First-principles data

Task: estimate the DFT (r2SCAN) result for the (11-20) surface of Co3CuAl2 (space group P3m1) (7.8 Å film) (remark: doubtful).
Answer: E_surf 1.76 J m⁻²

Task: estimate the PET-OMat-S (machine-learned potential) result for the (110) face of NiPdCo4 (space group Amm2) (d_slab = 6.4 Å).
Answer: E_surf 2.18 J m⁻²

Task: estimate the r2SCAN+D3(BJ) result for the (100) face of Ga5N2P3 (space group Imm2) (d_slab = 5.4 Å).
Answer: E_surf 1.13 J m⁻²

Q: What does MS1 give for Y substituting for Bi (next to 3 Cl and 3 Se) in Bi2SSeCl2 (space group P3m1) (1 in 8) (remark: doubtful: it includes the strain energy of another functional's geometry)?
A: The ΔE_sub is -5.04 eV.

Task: estimate the MACE-MPA-0 (machine-learned potential) result for Ti6CN2O3 (space group C2/m) (remark: without LO-TO splitting).
Answer: highest optical phonon frequency at Γ 588 cm-1

Task: estimate the DFT (r2SCAN) result for the (010) face of Zn4CdSe2Te3 (space group Cm) (d_slab = 8.5 Å).
Answer: E_surf 0.32 J m⁻²

Q: What does DFT-PBEsol give for molybdenum substituting for niobium in WNbHf2C4 (space group P-1) (1 of 4 replaced)?
A: The density of states N(E) averaged over approximately EF ± 0.4 eV is 0.299 states/eV per atom.

Q: What does hybrid DFT (HSE06) give for the (101) face of Ru4MnV5 (space group P4/mmm) (d_slab = 11.5 Å)?
A: The work function Φ is 3.83 eV.

Q: What does DFT-PBEsol give for a neutral Cr vacancy in PdCr2Te4 (space group I41/amd) (28-atom cell)?
A: The density of states N(E) averaged over approximately EF ± 0.4 eV is 0.568 states/eV per atom, the spin polarization ratio near the Fermi energy is 13.89 %, the net magnetic moment of the simulation cell (spin only) is 17.52 μB and the maximum site-projected spin moment is 2.919 μB.

Q: What does DFT (r2SCAN) give for germanium substituting for arsenic (next to 2 As and 8 V) in V5As3 (space group C2/c) (1 of 12 replaced) (remark: doubtful: the average over energy may be far from the value at the Fermi level itself, and can even change the other way)?
A: The density of states N(E) averaged over approximately EF ± 0.4 eV is 0.696 states/eV per atom.

Task: estimate the hybrid DFT (HSE06) result for a neutral vacant manganese site (4-fold site) in CdMn7O12 (space group Im-3) (40-site supercell).
Answer: density of states N(E) averaged over approximately EF ± 0.4 eV 0.105 states/eV per atom, spin polarization ratio near the Fermi energy 100 %, net magnetic moment of the simulation cell (spin only) 47 μB and maximum site-projected spin moment 3.627 μB

Task: estimate the MS1 result for Sc2Pd2Sn (space group P4/mbm).
Answer: density of states N(E) averaged over approximately EF ± 0.2 eV 0.505 states/eV per atom

Q: What does rVV10 give for a neutral sulfur-on-tin antisite (site 2 of 2) in Sn2Nb2S7Se (space group P3m1) (36-atom supercell, elemental reference states)?
A: The ΔEf is 2.33 eV.

Q: What does DFT-PBEsol give for NiPt3Co2 (space group P-3m1)?
A: The second-order elastic constant C13 is 145.9 GPa, the second-order elastic constant C33 is 420.8 GPa, the second-order elastic constant C44 is 86.64 GPa, the maximum site-projected spin moment is 1.922 μB, the ν_VRH is 0.307 and the longitudinal sound speed in the polycrystalline material is 4.980 km/s.

Q: What does SevenNet-0 (machine-learned potential) give for InAlCr2Se6 (space group Cm) (remark: doubtful: it includes the strain energy of another functional's geometry)?
A: The ΔE_mix vs. Cmc21 CrAlSe3 and Cmc21 CrInSe3 is 10.53 meV/atom.

Task: estimate the DFT-PBEsol result for a neutral magnesium-on-palladium antisite in CuPdZrMg (space group F-43m) (32-site supercell).
Answer: density of states N(E) averaged over approximately EF ± 0.4 eV 0.628 states/eV per atom